DFT results

At the r2SCAN on HSE06 geometries level, Hf on Al's site next to Si on Al's site in wurtzite AlN (space group P63mc) (charge +1, spin 1/2, about C1 symmetry, nucleus: Al with 4 N at 1.87 to 1.95 Å, 3.26 Å from the atom with the most spin) (remark: sensitive to the k-mesh; rough, as it's sensitive to the k-mesh; the isotropic part lacks core polarization) shows an isotropic ²⁷Al hyperfine coupling a of 13.9 MHz and an axial ²⁷Al hyperfine coupling b (A∥ = a + 2b) of 1.17 MHz.
According to DD-PBE0 on HSE06 geometries, a hafnium atom occupying an aluminum lattice site next to a hafnium atom occupying an aluminum lattice site in theta-Al$_{2}$O$_{3}$ (charge +1, spin 1/2, on the Al site with 6 O at a mean 1.93 Å and the Al site with 6 O at a mean 1.93 Å, about Cs symmetry, nucleus: Al with 4 O at 1.74 to 1.75 Å, 3.31 Å from the atom with the most spin) (remark: the isotropic part lacks core polarization) has an isotropic ²⁷Al hyperfine coupling a of 10.5 MHz and an axial ²⁷Al hyperfine coupling b (A∥ = a + 2b) of 0.86 MHz.